compound	space group	method	remark	result
Fe2CoPt3Ni2	Pmm2	EAM (force field)	without LO-TO splitting	highest-frequency Γ mode without LO–TO splitting 261 cm⁻¹
PbSnI<sub>4</sub>	R-3m, rhombohedral	rev-vdW-DF2	-	lowest zone-center optical phonon frequency (negative if imaginary) 19.12 cm⁻¹